DFT results

Compound; Symmetry; Functional; Remark; Excess enthalpy over a mechanical mixture of I4mm ZrTiAg and I4mm ZrTiCu [meV atom⁻¹]
Zr4Ti4Cu3Ag; Cm; vdW-DF-C09; doubtful: it includes the strain energy of another functional's geometry; 14.87